DFT results

hexagonal La2O3, shear strain of +3% between the [1-100] and [0001] directions by optB88-vdW (remark: doubtful) => mh* (harmonic average over directions) 1.639 m0